Calculated properties

## zinc-blende magnesium telluride
r2SCAN results
enthalpy of formation: -1.06 eV atom⁻¹
experimental value: MgTe (wurtzite (B4), P63mc): formation enthalpy -208 kJ/mol (298 K)

## Zr4SiO10 (R-3m)
PBE results
remark: doubtful: it includes the strain energy of another functional's geometry
enthalpy of formation: -2.96 eV atom⁻¹

## C54-titanium disilicide
PBEsol results
enthalpy of formation: -0.67 eV atom⁻¹
experimental value: formation enthalpy -42.9 kcal/mol (298 K)

## monoclinic Ta2NbCN2 (Pm, no. 6)
RPBE results
remark: doubtful: it includes the strain energy of another functional's geometry
enthalpy of formation: -0.93 eV atom⁻¹